Calculated properties

| Compound | Space group | Theory | Result |
|---|---|---|---|
| RbBr2Cl | Pnma | r2SCAN+rVV10 | theoretical band gap 2.56 eV |
| NbRbO2Br2 | Amm2 | r2SCAN, static, by perturbation theory | powder-averaged static SHG coefficient 10.55 pm/V; maximum co-polarised NLO coefficient d in the static limit 15.39 pm/V |
| MgCdO4H4 | P-3m1 | r2SCAN+rVV10 | energy separation to the next band at the valence band maximum 0.00 eV; smallest splitting between the lowest and next conduction bands near the conduction band minimum 2.21 eV; smallest separation ΔE_min to the next band for near-edge hole states 0.00 eV; mean in-plane effective mass of holes mh* 2.20 m0 |
| PdSiS | Pca21 | r2SCAN, of the electrons alone, at long wavelengths | refractive index 4.173; optical anisotropy Δn 0.203 |
| Sb2O6S | C2/c | HSE06 | theoretical band gap 4.92 eV |
| Ti3Bi2Ca3O12 | Ia-3d | r2SCAN | enthalpy of formation -2.83 eV per atom |
| AlICl6 | C2 | rev-vdW-DF2 | enthalpy of formation -0.99 eV per atom |
| Li7Zn5Ge3 | P-43m | PBEsol | magnetic moment 0.00 μB per atom |